Computed values

Crystal & Symmetry & System & Method & Remark & Result & experiment \\
\hline
GeSi2N4 & Pm, no. 6 & neutral N-site vacancy (site 5 of 8), calculated in a cell of 28 atoms & PBE & doubtful & total magnetization of the cell 0.218 μB; maximum site-projected spin moment 0.032 μB & - \\
HfTiN2 (hafnium titanium nitride) & P4/nmm, no. 129 & N-site C (next to 5 Hf and 1 Ti), 25% C doping & revPBE+SOC & - & N(E) within ~0.4 eV of EF 0.351 states/eV per atom & - \\
Co5NaO3F5 & Cm, no. 8 & - & PBE & not the ground state & maximum site-projected spin moment 2.479 μB & - \\
ilmenite-type LiTaO3 & R-3 & neutral Ta vacancy, 40-atom cell & PBE & doubtful: the moment doesn't fit the electron count, so bands are partly filled on this k-mesh & theoretical largest Eg near the Fermi energy 3.131 eV; theoretical HOMO-LUMO energy gap ΔEHL 0.000 eV & undoped LiTaO3 (R3c): band gap = 4.6 eV \\
intermetallic Rh3Pt & Pm-3m, no. 221 & - & PBEsol & - & average volume per atom 13.9 Å³/atom & - \\
MoSiAs & P4/nmm & Sb substituting for Si, 1 in 8 & r²SCAN & - & N(E) within ~0.4 eV of EF 0.504 states/eV per atom & - \\
intermetallic MoAl5 & P6322, no. 182 & (10-10) slab, 12.7 Å thick film & LDA & doubtful: it includes the strain energy of another functional's geometry & surface energy γ 2.22 J m-2 & - \\
Mg3S2Se & P-3m1, no. 164 & Se-site P, 1 out of 4 & r²SCAN & doubtful: it includes the strain energy of another functional's geometry & substitutional energy 2.59 eV & - \\
ZrSiSe & P4/nmm, no. 129 & (100) slab, 7.2 Å thick film & SCAN & - & ionization potential (IP) 4.87 eV & - \\
NiPdGeSi & P21/m, no. 11 & (010) slab, 3.4 Å thick film & SevenNet-0 (machine-learned potential) & - & surface energy γ 0.93 J m-2 & - \\
TiNbSi4 & F222 & (110) surface, 6.2 Å film & PBE & - & N(E) within ~0.2 eV of EF 0.644 states/eV per atom & - \\
HfSiO4 & Cmmm & (010) surface, 6.5 Å film & r²SCANh & - & electron affinity (EA) 4.72 eV & - \\
In2GaSb3 (indium gallium antimonide) & Imm2, no. 44 & (010) slab, 6.8 Å thick film & r²SCAN & - & surface energy γ 0.51 J m-2 & - \\
fluorite CdF2 & Fm-3m, no. 225 & (110) slab, 5.6 Å thick film & LDA & - & electron affinity (EA) 4.63 eV & CdF2 (fluorite, Fm-3m): electron affinity = 4 eV (single crystal, photoemission yield) \\
intermetallic PtFeCo3Ni3 & C2/m, no. 12 & - & PBEsol & - & mean Ni–neighbor distance (12 nearest neighbors) 2.510 Å; mean Co–neighbor distance (12 nearest neighbors) 2.510 Å & - \\
intermetallic RuIr & R-3m, no. 166 & (11-20) slab, 6.7 Å thick film & LDA & doubtful: it includes the strain energy of another functional's geometry & surface energy γ 3.83 J m-2 & - \\